Calculated properties

When tetragonal zinc silicon arsenide (110) on a cubic lead selenide (110) substrate is calculated with r2SCAN+rVV10 with HSE06 band edges, the valence offset (film less substrate) is 0.235 eV and the conduction offset (film less substrate) is 1.62 eV.

When orthorhombic barium zinc oxysulfide (010) on top of cubic aluminum antimonide (100), coincidence cell 2 is calculated with r2SCAN+rVV10, the work of separation is 0.665 J/m², the shortest distance across is 2.32 Å and the interface dipole is -1.28 eV.

We ran r2SCAN+rVV10 on cubic zinc gallate (100) on top of pyrite-type platinum diarsenide (100) and found that its work of separation is 1.87 J/m², its shortest distance across is 1.81 Å and its interface dipole is 0.683 eV.

We ran r2SCAN+rVV10 on tetragonal silver indium selenide (110) on top of tetragonal zinc tin arsenide (110) and found that its work of separation is 1.22 J/m², its shortest distance across is 2.51 Å and its interface dipole is 0.217 eV.